DFT results

[HSE06] CaCo2Ge2 (I4/mmm): calculated band gap = 0.0 eV
[HSE06] triclinic O6RuSr3 (P1, #1): calculated band gap = 0.5 eV
[r2SCAN+rVV10] triclinic C24H30O18P6Tb2 (P-1, #2) (remark: 4f levels left out): calculated band gap = 4.2 eV
[r2SCAN+rVV10] orthorhombic Cu2GeTe3 (Fdd2, #43): calculated band gap = 0.0 eV
[HSE06] K3Ce2ScSe6 (C2/m): calculated band gap = 2.8 eV
[HSE06] monoclinic Na2PaSe4Y (P2/m, #10): calculated band gap = 0.0 eV
[r2SCAN+rVV10] trigonal Cl6LiRbRu (P312, #149): calculated band gap = 0.4 eV
[r2SCAN+U] rhombohedral Bi2CoO6Ti (R3, #146): calculated band gap = 2.8 eV
[HSE06] monoclinic CoNpO6Sr2 (P21/c, #14): calculated band gap = 3.0 eV
[HSE06] C4H6N2O7SSr (P-1): calculated band gap = 4.4 eV
[r²SCAN] pyrochlore Eu2O7Ru2: calculated band gap = 0.0 eV
[HSE06] V3O2F5 (Immm): calculated band gap = 2.5 eV
[HSE06] tetragonal CuK4O2RbSe (P4/mmm, #123): calculated band gap = 2.6 eV
[HSE06] monoclinic Ca2Cl8MnNa (P2/m, #10): calculated band gap = 2.1 eV
[HSE06] monoclinic AlSe3Y (Pm, #6): calculated band gap = 2.4 eV
[HSE06] rhombohedral Br6KLaLi2 (R3, #146): calculated band gap = 5.5 eV